DFT results

formula & space group & functional & result \\
\hline
GeB2S4 & Cccm & r²SCAN & mean Bader charge (Ge) 0.98 e; mean Bader charge (B) 1.64 e; mean Bader charge (S) -1.07 e \\
Fe$_2$Ac$_2$Si$_2$C & C2/m & r²SCAN & mean Bader charge (Ac) 1.68 e; mean Bader charge (Fe) -0.03 e; mean Bader charge (Si) -0.91 e; mean Bader charge (C) -1.48 e \\
ZnCoHf$_2$ & P4/mmm & r²SCAN & mean Bader charge (Hf) 1.25 e; mean Bader charge (Co) -1.37 e; mean Bader charge (Zn) -1.14 e \\
SnBa$_2$S$_4$ & P2$_1$/c & r2SCAN+rVV10 & mean Bader charge (Ba) 1.52 e; mean Bader charge (Sn) 1.54 e; mean Bader charge (S) -1.14 e \\
Ni$_3$MnGe$_2$ & P6$_3$/mmc & r²SCAN & mean Bader charge (Mn) 0.83 e; mean Bader charge (Ni) -0.26 e; mean Bader charge (Ge) -0.02 e \\
U2Co3Si & P63/mmc & r²SCAN & mean Bader charge (U) 0.91 e; mean Bader charge (Co) -0.54 e; mean Bader charge (Si) -0.18 e \\
VY$_3$B$_7$ & Cmcm & r²SCAN & mean Bader charge (Y) 1.64 e; mean Bader charge (V) 1.16 e; mean Bader charge (B) -0.87 e \\
GaZn$_2$SrSi & Imm2 & r²SCAN & mean Bader charge (Sr) 1.36 e; mean Bader charge (Zn) -0.19 e; mean Bader charge (Ga) -0.12 e; mean Bader charge (Si) -0.86 e \\
Zn$_3$MnSc$_4$ & P4/mmm & r²SCAN & mean Bader charge (Sc) 1.41 e; mean Bader charge (Mn) -1.32 e; mean Bader charge (Zn) -1.43 e \\
Bi$_3$O$_2$S$_3$ & I4/mmm & r2SCAN+rVV10 & mean Bader charge (Bi) 1.66 e; mean Bader charge (O) -1.23 e; mean Bader charge (S) -0.84 e \\
C$_8$H$_{20}$ClLiO$_8$ & C2/c & r2SCAN+rVV10 & mean Bader charge (Li) 0.91 e; mean Bader charge (H) 0.04 e; mean Bader charge (C) 0.48 e; mean Bader charge (O) -1.10 e; mean Bader charge (Cl) 3.27 e \\
PdBaSi & P2$_1$3 & r²SCAN & mean Bader charge (Ba) 1.24 e; mean Bader charge (Pd) -1.16 e; mean Bader charge (Si) -0.09 e \\
Mo$_3$FeS$_4$ & P-1 & r²SCAN & mean Bader charge (Fe) 1.02 e; mean Bader charge (Mo) 0.96 e; mean Bader charge (S) -0.97 e \\
Sn$_2$IrRhMg$_4$ & P-6m2 & r²SCAN & mean Bader charge (Mg) 1.53 e; mean Bader charge (Rh) -2.57 e; mean Bader charge (Ir) -3.05 e; mean Bader charge (Sn) -0.26 e \\
YLaGeS & R3m & r2SCAN+rVV10 & mean Bader charge (La) 1.59 e; mean Bader charge (Y) 1.78 e; mean Bader charge (Ge) -1.88 e; mean Bader charge (S) -1.48 e \\
Au$_2$AgSc$_2$ & P4/mbm & r²SCAN & mean Bader charge (Sc) 1.67 e; mean Bader charge (Ag) -0.36 e; mean Bader charge (Au) -1.49 e \\
ScRhGe & P-62m & r²SCAN & mean Bader charge (Sc) 1.60 e; mean Bader charge (Rh) -0.88 e; mean Bader charge (Ge) -0.73 e \\
SnGa$_4$Rh$_5$ & P4/mmm & r²SCAN & mean Bader charge (Rh) -0.65 e; mean Bader charge (Ga) 0.66 e; mean Bader charge (Sn) 0.62 e \\
BaRh2Cu3 & Cmcm & r²SCAN & mean Bader charge (Ba) 1.27 e; mean Bader charge (Rh) -0.54 e; mean Bader charge (Cu) -0.06 e \\
Mg$_6$Ca$_5$ & C2/m & r²SCAN & mean Bader charge (Ca) 1.17 e; mean Bader charge (Mg) -0.97 e \\
Rh2ZnGa2 & P4/mbm & r²SCAN & mean Bader charge (Rh) -0.75 e; mean Bader charge (Zn) 0.41 e; mean Bader charge (Ga) 0.55 e \\
NpTeCl$_9$ & P-1 & r2SCAN+rVV10 & mean Bader charge (Np) 2.34 e; mean Bader charge (Te) 1.88 e; mean Bader charge (Cl) -0.47 e \\
Rh$_2$NpLi & P4/mmm & r²SCAN & mean Bader charge (Li) 0.84 e; mean Bader charge (Np) 1.15 e; mean Bader charge (Rh) -1.00 e \\
Cu$_5$Sc & P6/mmm & r²SCAN & mean Bader charge (Sc) 1.65 e; mean Bader charge (Cu) -0.33 e \\